Computed values

| Compound | Space group | Functional | Calculated band gap [eV] | experimental value |
|---|---|---|---|---|
| rutile tin(IV) oxide | P4_2/mnm | GGA-PBE | 1.0 | band gap = 3.5 eV (rutile) |